Calculated properties

Formula & System & Method & Remark & Result \\
\hline
parallel heterobilayer of PtS$_2$ on HfS$_2$ with AbC AbC stacking & stacking written from the bottom layer up, anion sites capitalized, lattice mismatch fully accommodated by strain & HSE06 on r2SCAN+rVV10 geometries & not checked against measurements & VBM relative to the vacuum level above (at 0.25 of the way from Γ to K) -6.829 eV; projected weight of the highest-energy valence band state on layer 1 from the bottom 24 %; projected weight of the highest-energy valence band state on layer 2 from the bottom 76 %; CBM at M vs. vacuum (top surface) -5.119 eV; projected weight of the lowest-energy conduction band state on layer 1 from the bottom 99 %; projected weight of the lowest-energy conduction band state on layer 2 from the bottom 1 % \\
gas-phase electron-impact dissociative ionization RuH(CO)$_2$ + e⁻ → CO⁺ + RuH(CO) + 2e⁻ & - & ωB97M-V//ωB97X-D3(BJ) & not checked against measurements & thermochemical onset at 0 K 15.75 eV \\
c-elemental silicon & In$_{Si}$-Al$_{Si}$ pair, charge -1, spin 1/2, about C3v symmetry, nucleus: Si with 4 Si at 2.35 to 2.36 Å, 3.68 Å from the atom with the most spin, mean of 3 alike & PBEsol on HSE06 geometries & - & Voronoi spin population of the atom 0.028 electrons \\
Ir(OH) + Cl⁻ channel of DEA to gaseous IrCl(OH) & - & B2GP-PLYP-D3(BJ)//ωB97X-D3(BJ) & not checked against measurements & thermochemical onset at 0 K 0.45 eV \\
proton dissociation step [Cu(NH$_3$)$_3$(H$_2$O)$_2$]^2+ <=> [Cu(NH$_3$)$_3$(OH)(H$_2$O)]^+ + H^+ in water & - & PBE0-D3(BJ)/SMD//B3LYP-D4 with 12 explicit outer waters & the same calculation in ωB97M-V/SMD missed its lab check; the method's mean absolute error on like measurements is 2.2 log units & acid ionization constant (pK_a) at 25 °C 7.0 \\
Ta solute at the Σ5(210)[001] STGB in fcc Ir & Γ = 1/0.83 atoms/nm² & DFT (PBEsol) & only its sign in r2SCAN was checked against measurements; the fracture surfaces are metastable & free-surface minus interface segregation energy per solute atom (Rice-Wang, negative = embrittling), with the most stable site on either fracture surface -0.13 eV \\
gaseous ZrCl2(NMe2)2 & name: dichlorobis(dimethylamido)zirconium & ωB97M-V//ωB97X-D3(BJ) & not checked against measurements & vertical ionization energy 8.56 eV; adiabatic ionization energy 7.86 eV; adiabatic electron affinity 0.55 eV; E(neutral) − E(anion) at the anion's equilibrium geometry 1.15 eV \\
substitutional H on one Si site 4.4 Å below the Si-terminated C54-TiSi$_2$(111) surface & axes a < b < c, H sits at the side of the vacancy, whose formation is included & BEEF-vdW on rescaled rev-vdW-DF2 geometries & the same calculation in rev-vdW-DF2 missed its lab check on pure metals; the clean surface is partly reconstructed & substitution energy (H taken from gaseous ½ H2, Si returned to solid Si) 2.09 eV \\
gas-phase dissociative ionization e⁻ + MeCH=NH → CH3CHN + H⁺ + 2 e⁻ & parent molecule: ethanimine & r2SCAN-D4//ωB97X-D3(BJ) & - & thermochemical onset at 0 K 17.21 eV \\
gas-phase protolysis Si(CH3)3(N(CH3)2) + HCl → SiCl(CH3)2(N(CH3)2) + CH4 & - & transition-state theory with Eckart tunneling on ωB97M-V//ωB97X-D3(BJ) & this method missed its lab check on rates & log10 of the per-collision reaction probability at 100 °C in the high-pressure limit -22.4; log10 of the per-collision reaction probability at 200 °C in the high-pressure limit -18.7; log10 of the per-collision reaction probability at 300 °C in the high-pressure limit -16.2; log10 of the per-collision reaction probability at 400 °C in the high-pressure limit -14.5 \\
atomic S adsorbed on α-quartz SiO2(0001) with 9.7 geminal silanols per nm² & θ = 0.70 nm⁻² & r2SCAN+rVV10 & at best metastable, as a reacted form is lower in r2SCAN+rVV10 & E$_{def}$,surf 0.71 eV; interaction energy between the deformed adsorbate and the deformed surface -1.22 eV; non-local van der Waals contribution to the adsorption energy -0.13 eV; ΔE$_{ZPE}$ on adsorption 0.04 eV; top harmonic vibrational wavenumber of the adsorbate 699 cm⁻¹ \\
clean (110) surface of RuAl & S atom (bonded to C, and to Ru and Al of the surface) of intact adsorbed COS, θ = 1.00 nm⁻² & r2SCAN ΔSCF on r2SCAN+rVV10 geometries & not checked against measurements; at best metastable, as a reacted form is lower & ΔE$_B$(S 2p3/2) relative to C-bonded S in COS gas with the surface's pre-adsorption work function added -4.27 eV; S 2p3/2 XPS shift due to initial-state effects, relative to C-bound S in COS vapor, after adding the work function of the surface without adsorbate -0.06 eV; S 2p3/2 BE shift due to final-state effects, referenced to S bound to C in COS vapor (WF of the adsorbate-free surface added to the BE) -4.21 eV \\